First-principles data

[r²SCAN+rVV10] short-circuited Ir(111)/Hf0.5Zr0.5O2(111)/Ir(111) capacitor with the film in the ferroelectric Pca2_1 phase, 6 cation planes thick, ordered alloy, fcc Ir strained to fit the film, abrupt single-domain model, polarization counted from cubic fluorite, with 1/2 O added for each outermost cation at its top interface, polarized toward the top interface (remark: not checked against measurements): out-of-plane electric field Ez inside the film (negative if antiparallel to P) = 3.0 MV/cm
[LDA on r²SCAN+rVV10 geometries] orthorhombic (Pca2_1) Hf0.5Zr0.5O2(001) ferroelectric capacitor with W(110) electrodes at zero bias, 8 cation planes thick, ordered alloy, bcc W strained to fit the film, abrupt single-domain model, polarization counted from cubic fluorite, with Sr in place of all the outermost cations and 1 O removed for each outermost cation at its top interface, polarized toward the top interface (remark: not checked against measurements; the film became distorted at an interface): out-of-plane electric field Ez inside the film (negative if antiparallel to P) = 3.5 MV/cm
[r²SCAN+rVV10] a shorted capacitor of polar (Pca21) ZrO2 (001) between C-ended TaC(111) electrodes, 8 cation planes thick, rock-salt TaC strained to fit the film, abrupt single-domain model, polarization counted from cubic fluorite (remark: not checked against measurements; an electrode reconstructed): out-of-plane electric field Ez inside the film (negative if antiparallel to P) = 1.9 MV/cm
[r²SCAN+rVV10] short-circuited IrAl(110)/wurtzite ZnO(0001)/IrAl(110) capacitor, 8-cation-layer film, IrAl electrodes (CsCl structure) strained to the film's lattice, monodomain, sharp interfaces (remark: not checked against measurements; the electrode is strained by up to 6.5%; an electrode reconstructed; a band edge is near the Fermi level in r2SCAN+rVV10, so carriers may spill into the film): out-of-plane electric field Ez inside the film (negative if antiparallel to P) = 2.1 MV/cm
[TASK on r²SCAN+rVV10 geometries] wurtzite Al0.67Sc0.33N(0001) capacitor with short-circuited Mo(110) electrodes, 8 cation planes thick, ordered alloy with zigzag chains of the rarer cation, bcc Mo strained to fit the film, abrupt single-domain model, with Al in place of all the outermost cations at its top interface, polarized toward the top interface (remark: not checked against measurements): out-of-plane electric field Ez inside the film (negative if antiparallel to P) = 2.6 MV/cm
[RPBE on r²SCAN+rVV10 geometries] a shorted capacitor of tetragonal (P4mm) BaTiO3 (001) on SrO-ended SrRuO3(001) and under Ag(001), 17 cation planes thick, ending in TiO2, cubic perovskite SrRuO3 and fcc Ag strained to fit the film, abrupt single-domain model, polarized away from the top interface, reached by spontaneous reversal from the opposite polarity (remark: not checked against measurements; sensitive to spin; carriers spilled into the film in r2SCAN+rVV10, so barriers and fields reflect a pinned band edge, not the interface): out-of-plane electric field Ez inside the film (negative if antiparallel to P) = 0.2 MV/cm
[RPBE on r²SCAN+rVV10 geometries] shorted capacitor of wurtzite Al0.67Sc0.33N (0001) on Pt(111) and under Ti(0001), 8 cation planes thick, ordered alloy with zigzag chains of the rarer cation, fcc Pt and hcp Ti strained to fit the film, single domain, polarized toward the top interface (remark: not checked against measurements; an electrode reconstructed; an interface reacted): out-of-plane electric field Ez inside the film (negative if antiparallel to P) = -3.3 MV/cm
[TASK on r²SCAN+rVV10 geometries] tetragonal-phase (P4mm) BaTiO3 (001) capacitor with a SrO-ended SrRuO3(001) lower electrode and an Ir(001) upper electrode, shorted, 17 cation planes with TiO2 terminal layers, cubic perovskite SrRuO3 plus fcc Ir taking the film's in-plane lattice constant, abrupt single-domain, negative polarization bound charge at the top interface (remark: not checked against measurements; sensitive to spin; a band edge is near the Fermi level in r2SCAN+rVV10, so carriers may spill into the film): out-of-plane electric field Ez inside the film (negative if antiparallel to P) = -0.9 MV/cm
[r²SCAN+rVV10] a shorted capacitor of wurtzite Al0.67Sc0.33N (0001) between Ru(0001) electrodes, 8 cation planes thick, ordered alloy with zigzag chains of the rarer cation, hcp Ru strained to fit the film, abrupt single-domain model, with 1/3 N removed for each outermost cation at its top interface, polarized away from the top interface (remark: not checked against measurements): out-of-plane electric field Ez inside the film (negative if antiparallel to P) = 2.4 MV/cm
[TASK on r²SCAN+rVV10 geometries] wurtzite AlN(0001) capacitor with short-circuited Pt(111) electrodes, 8 cation planes thick, fcc Pt strained to fit the film, single domain, with 1/3 O added for each outermost cation at its top interface, polarized toward the top interface (remark: not checked against measurements; an electrode reconstructed; an interface reacted): out-of-plane electric field Ez inside the film (negative if antiparallel to P) = -8.4 MV/cm
[PBEsol on r²SCAN+rVV10 geometries] orthorhombic (Pca2_1) ZrO2(111) ferroelectric capacitor with Co(0001) electrodes at zero bias, 6 cation layers, hexagonal close-packed Co strained into lattice match with the film, sharp-interface monodomain model, P relative to Fm-3m fluorite (remark: not checked against measurements; an electrode reconstructed): out-of-plane electric field Ez inside the film (negative if antiparallel to P) = 0.2 MV/cm
[LDA on r²SCAN+rVV10 geometries] a shorted capacitor of tetragonal (P4mm) PbTiO3 (001) between Pt(001) electrodes, 17 cation planes thick, ending in PbO, fcc Pt strained to fit the film, abrupt single-domain model, with Ba in place of all the outermost cations at its top interface, polarized toward the top interface (remark: not checked against measurements; carriers spilled into the film in r2SCAN+rVV10, so barriers and fields reflect a pinned band edge, not the interface): out-of-plane electric field Ez inside the film (negative if antiparallel to P) = -3.5 MV/cm
[r²SCAN+rVV10] shorted FeCAP made of (001)-oriented Pca21 Hf0.5Zr0.5O2 and (111)-oriented, titanium-terminated TiN electrodes, t = 8 cation layers, ordered alloy, B1 TiN strain-matched to the film, abrupt monodomain model, P = 0 for cubic fluorite, 1/2 excess O per outermost cation at the top interface, P pointing from top to bottom (remark: not checked against measurements; the film became distorted at an interface): out-of-plane electric field Ez inside the film (negative if antiparallel to P) = -2.1 MV/cm
[LDA on r²SCAN+rVV10 geometries] Pca2_1 Hf0.5Zr0.5O2(001) ferroelectric capacitor with RuAl(110) top and bottom electrodes in short circuit, 8 cation planes thick, ordered alloy, CsCl-type RuAl strained to fit the film, abrupt single-domain model, polarization counted from cubic fluorite, with 1/2 O removed and 1/2 N added for each outermost cation at its top interface, polarized toward the top interface (remark: not checked against measurements): out-of-plane electric field Ez inside the film (negative if antiparallel to P) = 0.2 MV/cm
[PBEsol on r²SCAN+rVV10 geometries] orthorhombic (Pca2_1) ZrO2(111) ferroelectric capacitor with Ru(0001) electrodes at zero bias, 6 cation planes thick, hcp Ru strained to fit the film, abrupt single-domain model, polarization counted from cubic fluorite, with 1 O added for each outermost cation at its top interface, polarized away from the top interface (remark: not checked against measurements): out-of-plane electric field Ez inside the film (negative if antiparallel to P) = -2.9 MV/cm
[PBEsol on r²SCAN+rVV10 geometries] wurtzite Zn0.67Mg0.33O(0001) capacitor with short-circuited Rh(111) electrodes, 8 cation layers thick, ordered alloy with minority cations in zigzag chains, fcc Rh strained to match the film, abrupt interfaces, single domain (remark: not checked against measurements; a band edge is near the Fermi level in r2SCAN+rVV10, so carriers may spill into the film): out-of-plane electric field Ez inside the film (negative if antiparallel to P) = 3.1 MV/cm
[RPBE on r²SCAN+rVV10 geometries] shorted capacitor of wurtzite Al0.67Sc0.33N (0001) on Pt(111) and under W-ended WN(0001), 8 cation planes thick, ordered alloy with zigzag chains of the rarer cation, fcc Pt and NiAs-type WN strained to fit the film, abrupt single-domain model, polarized toward the top interface (remark: not checked against measurements): out-of-plane electric field Ez inside the film (negative if antiparallel to P) = -1.6 MV/cm
[PBEsol on r²SCAN+rVV10 geometries] orthorhombic (Pca2_1) HfO2(111) ferroelectric capacitor with Ru(0001) electrodes at zero bias, 6 cation planes thick, hcp Ru strained to fit the film, abrupt single-domain model, polarization counted from cubic fluorite, with 1/2 H added for each outermost cation at its top interface, polarized toward the top interface (remark: not checked against measurements): out-of-plane electric field Ez inside the film (negative if antiparallel to P) = 0.7 MV/cm
[PBEsol on r²SCAN+rVV10 geometries] orthorhombic (Pca2_1) ZrO2(001) ferroelectric capacitor with Ti(0001) electrodes at zero bias, 8 cation layers, hexagonal close-packed Ti strained into lattice match with the film, sharp-interface monodomain model, P relative to Fm-3m fluorite (remark: not checked against measurements; the film became distorted at an interface): out-of-plane electric field Ez inside the film (negative if antiparallel to P) = -1.7 MV/cm